{"formula": "(001) TaHfSi surface", "sg": "No. 69", "xc": "r2SCAN", "work function φ [eV]": 4.58}
{"formula": "(10-11) CuLi2Ge2 surface", "sg": "No. 166", "xc": "r2SCAN", "work function φ [eV]": 2.92}
{"formula": "rhodium diantimonide (RhSb2)", "sg": "No. 14", "case": "(11-1) surface plane", "xc": "r2SCAN", "work function φ [eV]": 4.52}
{"formula": "(10-11) GaY2Se surface", "sg": "No. 194", "xc": "r2SCAN+rVV10", "work function φ [eV]": 3.28}